| Formula | Space group | Theory | Mean Bader effective charge QB of Y [e] | Mean Bader effective charge QB of Mg [e] | Mean Bader effective charge QB of Si [e] |
|---|---|---|---|---|---|
| Y2MgSi2 | P4/mbm | DFT (r2SCAN) | 1.52 | 0.97 | -2.01 |